Computed values

Li₂Ba₂Ca (I4/mmm) | r²SCAN | largest local moment 0.09 Bohr magnetons | magnetization 0.03 T | abs(P(E_F)) 12 % | lowest energy among non-FM spin configurations, referenced to FM 3 meV per magnetic atom
matlockite-type SrBrF (P4/nmm) | r²SCAN+rVV10 | average volume per atom 21.5 A^3/atom